[DFT-HSE06] Al3NiPt2 (No. 160): electronic DOS in a window of about ±0.4 eV centered on the Fermi energy = 0.354 states/eV per atom
[DFT-PBEsol] Pd3Zr3Mg2 (No. 193), neutral Zr-on-Mg antisite (Zr_Mg), supercell size: 32 atoms: electronic DOS in a window of about ±0.4 eV centered on the Fermi energy = 0.877 states/eV per atom